Computed values

SbP2O7 (Pna21) | r2SCAN meta-GGA | density of states effective mass for electrons: 1.5 mₑ | conduction band effective density of states Nc at room temperature: 4.7e+19 cm⁻³ | energy separation to the next conduction band: 0.01 eV | mh*: 11 mₑ | DOS effective mass m*_DOS (holes): 9.7 mₑ | NV (300 K): 7.6e+20 cm⁻³
Ti2SnC MAX phase | r2SCAN meta-GGA | 3d-projected electron count per Ti site in the occupied bands: 2.9 | mean energy of the filled titanium 3d states measured from the Fermi level: -2.62 eV | 5s-projected electron count per Sn site in the occupied bands: 1.4 | mean energy of the filled tin 5s states measured from the Fermi level: -7.85 eV | 5p-projected electron count per Sn site in the occupied bands: 2.9 | 2p-projected electron count per C site in the occupied bands: 3.4
ScHfZr (I4mm, no. 107) | r2SCAN meta-GGA | calculated band gap including spin-orbit coupling: 0.00 eV
Sc2TiInN (P4/mmm, no. 123) | r2SCAN meta-GGA | Ti–N nearest-neighbor distance: 2.09 Å | Sc–N nearest-neighbor distance: 2.24 Å | Sc–In nearest-neighbor distance: 3.06 Å